Simulation summary

## Σ49 (853)[-111] symmetric tilt grain boundary in bcc Mo
RPBE results
remark: not checked against measurements
work of separation: 3.89 J/m²

## Ir/Ir via interface, fcc (111) on both sides, with 6.9 S atoms/nm² at the interface, listed from the bottom up, close-packed rows parallel, the two leads twinned
r²SCAN results
remark: this method missed its lab check; an idealized interface; the parted faces rebuild
work of separation (at the weakest cut): 2.34 J/m²

## Si-terminated fluorite CoSi₂(111)/F/Si-terminated fluorite CoSi₂(111) junction with 11.4 F atoms/nm², aligned leads with parallel close-packed rows, layers given bottom to top
PBEsol results
remark: the same calculation in r2SCAN missed its lab check; an idealized interface; a small or negative work is unsure; a lower structure may exist
work of separation (at the weakest cut): 0.04 J/m²

## Σ3 (551̄)/(117)[11̄0] asymmetric tilt grain boundary in CsCl-type IrAl
r²SCAN results
remark: not checked against measurements; a lower structure may exist
work of separation: 3.76 J/m²